Calculations on the etch step COF2(g) → COF (on 1 Si) + F (on 1 Si) (COF2 breaking its C-F bond) on bare Si(111), with adatoms and rest atoms (2×2) (1.54 nm² cell) with HSE06-D3(BJ)//r²SCAN+rVV10 (remark: not checked against measurements; a barrierless path may exist; a higher saddle may lie on the way; other bonds change too; the path starts from an adduct; the saddle covers only a later part of the step) yield an activation barrier (from the start of the path) of 1.34 eV and a transition-state energy (relative to the separated reactants) of -0.30 eV.
With RPBE//r²SCAN+rVV10, we obtain for the reaction CH3* + H* → CH4(g) (recombinative desorption) at an adatom and the nearest rest atom (N-CH3 and In-H) on InN(0001)-2x2 (N adatoms, otherwise H-covered) (1.30 nm² cell) (remark: r2SCAN+rVV10 missed its lab check on barriers; a lower path may exist) an activation barrier of 3.83 eV and a reverse barrier (from the adsorbed products) of 2.78 eV.
With r²SCAN+rVV10, we obtain for the ligand transfer F* + SnCl4 → Cl* + SnFCl3, which hands Cl to a top Zn atom (originally bonded to 5 F) on ZnF2(110) (1.65 nm² cell) (remark: this method missed its lab check on barriers; a higher saddle may lie on the way) an activation barrier (from the adsorbed state) of 0.20 eV, a transition-state energy (relative to the separated reactants) of -1.28 eV and a reverse barrier (from the adsorbed products) of 0.63 eV.
Calculations on the reaction B-O-H* + InMe3 → B-O-InMe2* + CH4 (next cycle's ligand exchange; following O-H* + BCl3 → O-BCl2* + HCl and then O-BCl2* + H2O → O-BCl(OH)* + HCl and then O-BCl(OH)* + H2O → O-B(OH)2* + HCl; the grafted B is bonded to one O of the surface) on (101) surface of α-cristobalite SiO2 with 4.9 Q³ silanols per nm² (1.63 nm² cell) with rev-vdW-DF2//r²SCAN+rVV10 (remark: r2SCAN+rVV10 missed its lab check on barriers) yield an activation barrier (from the adsorbed state) of 0.60 eV, a transition-state energy (relative to the separated reactants) of -0.10 eV and an overall barrier (largest rise from any state to a later one, desorption included) of 0.60 eV.
With r²SCAN+rVV10, we obtain for the ligand transfer O* + COCl2 → O-COCl* + Cl*, which hands Cl to a top Ti atom (originally bonded to 5 O) on pristine rutile TiO2(110) (1.15 nm² cell) (remark: not checked against measurements; sensitive to the slab's thickness) an activation barrier (from the adsorbed state) of 0.60 eV, a transition-state energy (relative to the separated reactants) of -0.29 eV, a reverse barrier of 2.07 eV and an overall barrier (largest rise from any state to a later one) of 0.60 eV.
Calculations on the reaction N2H4 → NHNH2* + H* (dissociative adsorption) on bare monoclinic WO3(001) (1.08 nm² cell) with r²SCAN+rVV10 (remark: this method missed its lab check on barriers; charge probably enters the slab's conduction band, so it's sensitive to the k-mesh and method) yield an activation barrier (from the adsorbed state) of 1.09 eV, a transition-state energy (relative to the separated reactants) of -0.61 eV, a reverse barrier of 0.06 eV and an overall barrier (largest rise from any state to a later one) of 1.09 eV.
With r²SCAN+rVV10, we obtain for the reaction Zn-O + H2O → Zn-OH + H-O of one molecule with one Zn-O bond in amorphous ZnSnO3 (at one 2 Å bond picked for a low transition state, with the attacked Zn bonded to 4 O, and the leaving O to 2 Zn and 1 Sn at angles of 97° and 125° to the bond) (remark: barely checked against measurements; a learned potential made the glass; other bonds change too; probably about 0.2 eV too low, to judge by coupled cluster on molecules; the search is unsure in glasses with a metal; includes the molecule's move from another atom, where it may react more easily) an activation barrier (from the molecule's lowest state beside the bond) of 0.50 eV.
With rev-vdW-DF2//r²SCAN+rVV10, we obtain for the reaction AlMe2* → AlMe* + Me* (further dissociation; following AlMe3 → AlMe2* + Me*; the grafted Al is bonded to two O and one Zn of the surface) on bare (10-10) surface of wurtzite ZnO (1.34 nm² cell) (remark: not checked against measurements) an activation barrier of 0.36 eV and a reverse barrier of 0.45 eV.